DFT results

SrAg4Bi2 [R-3m] | DFT (r2SCAN) | density of states at the Fermi level 0.15 per eV per atom
Mn3CoP2 [Pmc21] | DFT (r2SCAN) | density of states at the Fermi level 0.096 per eV per atom